{"compound": "SiO2(101) (α-cristobalite, 4.9 single silanols/nm²)", "system": "band of the bend of OH bonded to Si (mixed with the skeletal bend at CH bonded to two C and Hf; Si-O stretch of OH bonded to Si; the lower in wavenumber of 2 such; one mode per cell) at the reacting site after the step O-H* + Hf(MeCp)2Me(OMe) → O-Hf(MeCp)2(OMe)* + CH4, slab model with a cell area of 1.6 nm²", "method": "rev-vdW-DF2", "remark": "such values missed their lab check in r2SCAN+rVV10; the product may have lower forms", "harmonic normal-mode frequency [cm^-1]": 850}